A C atom (in C6H18N3Ti; bonded to 3 H and N; C-N 1.46 Å; one of 5 alike) of the adsorbed product of the step Ti(NMe2)4 → Ti(NMe2)3* + NMe2* on clean Ru(0001) surface (coverage 0.99 per nm²) was studied in r2SCAN on r2SCAN+rVV10 geometries (remark: the product may have lower forms), where its Bader atomic charge q(C) in the electronic ground state equals 0.33 e, its Bader charge on C in the core-hole state, including the charge of the hole equals -0.79 e, its change in adsorbate Bader electron population from the ground state to the core-hole state (overestimates electron transfer) equals 0.62 and its spread of initial-state C 1s binding-energy shifts over like sites (maximum minus minimum) equals 0.18 eV.

Within r2SCAN on r2SCAN+rVV10 geometries, a C atom (bonded to 3 H and C; 2.7 Å above the adsorbate-free surface's top heavy atom) of intact adsorbed AlEt3 on pristine (001) facet of C54-type TiSi₂ (coverage 0.64 per nm²) (remark: the thin slab distorts; the surface is metastable, as it has a lower form) is found to have a Bader atomic charge q(C) in the electronic ground state of -0.05 e, a Bader charge on C in the core-hole state, including the charge of the hole of -1.10 e and a change in adsorbate Bader electron population from the ground state to the core-hole state (overestimates electron transfer) of 0.38.

A C atom (bonded to H and 2 O, and to Si of the surface) of intact adsorbed HCOOH on bare Si(100) in the p(2×2) buckled-dimer reconstruction (coverage 0.85 per nm²) was studied in r2SCAN on r2SCAN+rVV10 geometries (remark: at best metastable, as a reacted form is lower), where its Bader atomic charge q(C) in the electronic ground state equals 0.46 e, its Bader charge on C in the core-hole state, including the charge of the hole equals -0.24 e and its change in adsorbate Bader electron population from the ground state to the core-hole state (overestimates electron transfer) equals 0.42.

Within r2SCAN on r2SCAN+rVV10 geometries, a C atom (bonded to 3 H and S) of intact adsorbed MeSH on bare W(110) (coverage 0.88 per nm²) (remark: at best metastable, as a reacted form is lower) is found to have a Bader atomic charge q(C) in the electronic ground state of -0.22 e, a Bader charge on C in the core-hole state, including the charge of the hole of -1.12 e and a change in adsorbate Bader electron population from the ground state to the core-hole state (overestimates electron transfer) of 0.69.

A C atom (in a molecule with no bond to the surface; bonded to 2 H and 2 C) of intact adsorbed (3-aminopropyl)triethoxysilane on low-cristobalite SiO₂ (101) facet terminated by single silanols at 4.9/nm² (coverage 0.61 per nm²) was studied in r2SCAN on r2SCAN+rVV10 geometries, where its Bader atomic charge q(C) in the electronic ground state equals 0.02 e, its Bader charge on C in the core-hole state, including the charge of the hole equals -1.06 e and its change in adsorbate Bader electron population from the ground state to the core-hole state (overestimates electron transfer) equals 0.06.

A C atom (bonded to F, and to 3 Cu of the surface) of intact adsorbed CF on clean Cu(111) surface (coverage 1.14 per nm²) was studied in r2SCAN on r2SCAN+rVV10 geometries, where its Bader atomic charge q(C) in the electronic ground state equals 0.18 e, its Bader charge on C in the core-hole state, including the charge of the hole equals -0.38 e and its change in adsorbate Bader electron population from the ground state to the core-hole state (overestimates electron transfer) equals 1.30.

A C atom (bonded to 2 H and 2 C; one of 2 alike) of intact adsorbed BuSH on hydroxylated monoclinic HfO₂(-111) surface (2.3 terminal OH/nm², 2.3 bridging OH/nm²) (coverage 0.76 per nm²) was studied in r2SCAN on r2SCAN+rVV10 geometries, where its Bader atomic charge q(C) in the electronic ground state equals 0.06 e, its Bader charge on C in the core-hole state, including the charge of the hole equals -1.04 e and its change in adsorbate Bader electron population from the ground state to the core-hole state (overestimates electron transfer) equals 0.09.

Within r²SCAN, C on Si's site next to O on N's site in beta-Si3N4 (P63/m) (charge -1, on the N site with 3 Si at 1.73 to 1.74 Å, atom: C with 3 N at 1.51 to 1.54 Å and 1 Si at 1.95 Å, part of the defect) is found to have a ground-state q_Bader(C) of 0.45 e.